First-principles data

Formula  Space group  Functional  Result
Mn3SbO6  P1  r2SCAN+rVV10  density 5.65 g/cm³; energy above competing phases 44 meV/atom; cohesive energy 4.94 eV/atom
Cs₂Pd₃S₄  Fmmm  HSE  calculated band gap 2.35 eV